First-principles data

Bi$_3$SbTe$_6$ in R$\bar{3}$m, #166 by r2SCAN+rVV10 => bulk modulus K 30 GPa
Y5Ag4Al in P4/mmm by r2SCAN => bulk modulus K 71 GPa
MoN$_2$F$_5$ in Immm, #71 by r2SCAN+U+rVV10 => bulk modulus K 18 GPa
Al$_2$Ga$_2$Ni$_3$ in R$\bar{3}$m, #166 by r2SCAN => bulk modulus K 148 GPa
ZnCuMg$_2$ in Cmcm, #63 by r2SCAN => bulk modulus K 68 GPa
Na$_4$Ge$_2$Se$_5$ in P$\bar{1}$, #2 by r2SCAN+rVV10 => bulk modulus K 27 GPa
Ni$_2$ZrSi$_2$ in P4/nmm, #129 by r2SCAN => bulk modulus K 188 GPa
GeAsTe$_3$ in P2$_1$/m, #11 by r2SCAN+rVV10 => bulk modulus K 34 GPa
Al$_3$Rh$_2$Mn in P4/mmm, #123 by r2SCAN => bulk modulus K 156 GPa
ZrGaSbO$_6$ in P4$_2$nm, #102 by r2SCAN => bulk modulus K 210 GPa
Co$_2$CsS$_2$ in I4/mmm, #139 by r2SCAN => bulk modulus K 49 GPa
AlGa$_3$Pt$_2$Sc$_2$ in Cm, #8 by r2SCAN => bulk modulus K 128 GPa
GaAuCa in P$\bar{6}$m2, #187 by r2SCAN => bulk modulus K 63 GPa
RhNi$_4$Sc$_5$ in P4/mmm, #123 by r2SCAN => bulk modulus K 123 GPa
C$_{20}$H$_{22}$B$_2$N$_2$O$_{14}$ in P$\bar{1}$, #2 by r2SCAN+rVV10 => bulk modulus K 23 GPa
LaRhF7 in P21/c by r2SCAN => bulk modulus K 39 GPa